Computed values

amorphous SiO₂ film surface with an areal OH density of 4.1/nm², reaction Mo(CO)6 → Mo(CO)5* + CO at a full inhibitor layer of pivalic acid (bound by tBuCOOH + OH* → C5H9O2* + H2O; 2.8 per nm²), 1.45 nm² cell, gas at 10 Pa
functional: transition-state theory on ωB97M-V//r²SCAN+rVV10
remark: not checked against measurements; one patch of a glass that a learned potential made; the slab has a lower form; with estimated vibrations
log10 of the rate constant of the reaction from the adsorbed state in s⁻¹ (250 °C): -5.4

wz-CoO(0001) with 5.7 bridging OH nm⁻², as a model of the native oxide on cobalt, reaction O-H* + Ru(EtCp)2 → O-Ru(EtCp)* + EtCpH (Ru(EtCp)2 = bis(ethylcyclopentadienyl)ruthenium) at a full inhibitor layer of acetylacetone (enol) (bound by Hacac + OH* → C5H7O2* + H2O; 2.8 per nm²), less one molecule per cell,, 1.40 nm² cell, gas at 10 Pa
functional: transition-state theory on rev-vdW-DF2//r²SCAN+rVV10
remark: not checked against measurements; an unconfirmed saddle; other bonds change too; this method nearly closes the oxide's gap; with estimated vibrations
log10 of the rate constant of the reaction from the adsorbed state in s⁻¹ (250 °C): -11.9

W (110), bare, reaction [C2H3O2]* + Hf(OiPr)4 → OiPr* + [C2H3O2]Hf(OiPr)3* (Hf(OiPr)4 = tetraisopropoxohafnium) at a full inhibitor layer of acetic acid (bound by AcOH → C2H3O2* + ½ H2; 7.4 per nm²), 1.48 nm² cell, gas at 10 Pa
functional: transition-state theory on optB88-vdW//r²SCAN+rVV10
remark: not checked against measurements; from a constrained structure, not a true saddle; with estimated vibrations
log10 of the rate constant of the reaction from the adsorbed state in s⁻¹ (250 °C): -58.0

amorphous Al2O3 with 7.2 OH per nm², reaction HfCp(OMe)3 → Hf(C5H5)(OMe)2* + OMe* (HfCp(OMe)3 = (cyclopentadienyl)trimethoxohafnium), 1.11 nm² cell, gas at 10 Pa
functional: transition-state theory on rev-vdW-DF2//r²SCAN+rVV10
remark: this method missed its lab check on sticking probabilities; a lower path may exist; crowded by its periodic images; one patch of a glass that a learned potential made; the slab has a lower form; with estimated vibrations
log10 of the rate constant of the reaction from the adsorbed state in s⁻¹ (250 °C): 6.6

a-Si₃N₄ with 4.3 NH₂/nm² and 4.3 NH/nm², reaction [C5H9O2]* + HfCl4 → Cl* + [C5H9O2]HfCl3 at a full inhibitor layer of pivalic acid (bound by tBuCOOH + NH2* → C5H9O2* + NH3; 3.4 per nm²), 1.16 nm² cell, gas at 10 Pa
functional: transition-state theory on optB88-vdW//r²SCAN+rVV10
remark: not checked against measurements; from a constrained structure, not a true saddle; its edge-sharing tetrahedra may be unusually reactive; one patch of a glass that a learned potential made; the slab has a lower form; with estimated vibrations
log10 of the rate constant of the reaction from the adsorbed state in s⁻¹ (250 °C): -24.8

pristine (100) surface of TiN, reaction [C4H9S]* + MoOF4 → F* + [C4H9S]MoOF3* at a full inhibitor layer of butanethiol (bound by BuSH → C4H9S* + ½ H2; 5.6 per nm²), less one molecule per cell,, 1.78 nm² cell, gas at 10 Pa
functional: transition-state theory on rev-vdW-DF2//r²SCAN+rVV10
remark: not checked against measurements; from a constrained structure, not a true saddle; the adsorbed precursor is ionized, so this holds only at about one per cell; the rate leaves out the wait in a deeper state, so may be far too fast; the reference layer relaxed to a lower form; the top may be a constrained point on the way into the layer; with estimated vibrations
log10 of the rate constant of the reaction from the adsorbed state in s⁻¹ (400 °C): 7.6

amorphous HfO2 with 6.7 OH per nm², reaction Ru(tmm)(CO)3 → Ru(tmm)(CO)2* + CO (Ru(tmm)(CO)3 = tricarbonyl(trimethylenemethane)ruthenium) at a full inhibitor layer of acetic acid (bound by AcOH + OH* → C2H3O2* + H2O; 6.7 per nm²), 1.19 nm² cell, gas at 10 Pa
functional: transition-state theory on ωB97M-V//r²SCAN+rVV10
remark: not checked against measurements; a structure isn't fully relaxed; a surface atom is drawn up, over an unknown barrier; from a constrained structure, not a true saddle; one patch of a glass that a learned potential made; other bonds change too; with estimated vibrations
log10 of the rate constant of the reaction from the adsorbed state in s⁻¹ (250 °C): -32.6

hydroxylated monoclinic ZrO₂ (1̄11) surface with a bridging OH density of 4.5 nm⁻², reaction O-H* + Ru(dmbd)(CO)3 → O-Ru(CO)3(dmbd·H)* (Ru(dmbd)(CO)3 = tricarbonyl(2,3-dimethylbutadiene)ruthenium), 1.33 nm² cell, gas at 10 Pa
functional: transition-state theory on optB88-vdW//r²SCAN+rVV10
remark: r2SCAN+rVV10 missed its lab check on sticking probabilities; a higher saddle may lie on the way; a lower path may exist; with estimated vibrations
log10 of the rate constant of the reaction from the adsorbed state in s⁻¹ (250 °C): -3.3

bare Ru(0001), reaction Hf(NEtMe)4 → Hf(NEtMe)3* + NEtMe* (Hf(NEtMe)4 = tetrakis(ethylmethylamido)hafnium) at a full inhibitor layer of butanal (bound by butanal → C4H7O* + ½ H2; 3.8 per nm²), less one molecule per cell,, 1.57 nm² cell, gas at 10 Pa
functional: transition-state theory on optB88-vdW//r²SCAN+rVV10
remark: not checked against measurements; with estimated vibrations
log10 of the rate constant of the reaction from the adsorbed state in s⁻¹ (250 °C): -4.7

Mo (110), bare, reaction [C5H4N]* + Mo(cht)(CO)3 → [C5H4N]Mo(cht)(CO)2* + CO (Mo(cht)(CO)3 = tricarbonyl(cycloheptatriene)molybdenum) at a full inhibitor layer of pyridine (bound by pyridine → C5H4N* + ½ H2; 4.6 per nm²), 1.54 nm² cell, gas at 10 Pa
functional: transition-state theory on rev-vdW-DF2//r²SCAN+rVV10
remark: not checked against measurements; a higher saddle may lie on the way; from a constrained structure, not a true saddle; with estimated vibrations
log10 of the rate constant of the reaction from the adsorbed state in s⁻¹ (250 °C): -31.9

Cu (111), bare, reaction SiH3(nBu) → C4H11Si* + H* (by C-H scission; SiH3(nBu) = butylsilane), 0.88 nm² cell, gas at 10 Pa
functional: transition-state theory on optB88-vdW//r²SCAN+rVV10
remark: r2SCAN+rVV10 missed its lab check on sticking probabilities; with estimated vibrations
log10 of the rate constant of the reaction from the adsorbed state in s⁻¹ (250 °C): 0.5

amorphous TiO₂ film surface with an areal OH density of 4.1/nm², reaction Ru(tmm)(CO)3 → Ru(tmm)(CO)2* + CO (Ru(tmm)(CO)3 = tricarbonyl(trimethylenemethane)ruthenium) at a full inhibitor layer of ethanol (bound by EtOH + OH* → C2H5O* + H2O; 4.1 per nm²), less one molecule per cell,, 1.46 nm² cell, gas at 10 Pa
functional: transition-state theory on HSE06-D3(BJ)//r²SCAN+rVV10
remark: not checked against measurements; an unconfirmed saddle; one patch of a glass that a learned potential made; with estimated vibrations
log10 of the rate constant of the reaction from the adsorbed state in s⁻¹ (250 °C): -3.4

AlN(0001) with θ(NH₂) = 0.75 and θ(NH₃) = 0.25 on top-layer Al, holding the chemisorbed fragment from N-H* + MoOCl₄ → N-MoOCl₃* + HCl, reaction MoOCl3* + H2 → MoHCl3(OH)*, 1.00 nm² cell, gas at 10 Pa
functional: transition-state theory on ωB97M-V//r²SCAN+rVV10
remark: not checked against measurements; the polar slab has an unscreened field; the precursor's own reaction is doubtful; the reference surface relaxed to a lower form; with estimated vibrations
log10 of the rate constant of the reaction from the adsorbed state in s⁻¹ (250 °C): -11.2

bare cubic TaN(100), distorted, reaction BuPO3H2 → O2P(OH)Bu* + H* (by O-H scission, on the surface's metal atoms; BuPO3H2 = butylphosphonic acid), 1.54 nm² cell, gas at 10 Pa
functional: transition-state theory on optB88-vdW//r²SCAN+rVV10
remark: r2SCAN+rVV10 missed its lab check on sticking probabilities; a structure isn't fully relaxed; its electronic state is in doubt; the adsorbed molecule has all but reacted; the ideal slab's distortion is peculiar to this cell; with estimated vibrations
log10 of the rate constant of the reaction from the adsorbed state in s⁻¹ (250 °C): 6.5

amorphous InGaZnO₄ film surface with an areal OH density of 6.9/nm², reaction O-H* + Ru(EtCp)2 → O-Ru(EtCp)* + EtCpH (Ru(EtCp)2 = bis(ethylcyclopentadienyl)ruthenium) at a full inhibitor layer of butanethiol (bound by BuSH + OH* → C4H9S* + H2O; 5.2 per nm²), 1.16 nm² cell, gas at 10 Pa
functional: transition-state theory on rev-vdW-DF2//r²SCAN+rVV10
remark: not checked against measurements; from a constrained structure, not a true saddle; one patch of a glass that a learned potential made; the slab has a lower form; with estimated vibrations
log10 of the rate constant of the reaction from the adsorbed state in s⁻¹ (250 °C): -44.1

Mo native oxide, modeled as a-MoO₃ with 4.1 OH/nm², reaction Hf(NMe2)4 → Hf(NMe2)3* + NMe2* (Hf(NMe2)4 = tetrakis(dimethylamido)hafnium) at a full inhibitor layer of (dimethylamino)trimethylsilane (bound by SiMe3(NMe2) + H* → SiC3H9* + C2H7N; 2.7 per nm²), 1.46 nm² cell, gas at 10 Pa
functional: transition-state theory on rev-vdW-DF2//r²SCAN+rVV10
remark: not checked against measurements; a surface atom is drawn up, over an unknown barrier; from a constrained structure, not a true saddle; one patch of a glass that a learned potential made; with estimated vibrations
log10 of the rate constant of the reaction from the adsorbed state in s⁻¹ (250 °C): 1.1